r2SCAN gives NbB (space group I4_1/amd) a formation enthalpy of -0.8 eV/atom. r2SCAN predicts that Ba4Ru3O12 (space group R-3m) has a formation enthalpy of -2.1 eV/atom.